Computed values

| formula | symmetry | expt. | theory | bulk modulus K [GPa] |
|---|---|---|---|---|
| chalcopyrite AgInSe₂ | I4̄2d | bulk modulus 42 GPa (chalcopyrite) | r²SCAN+rVV10 | 54 |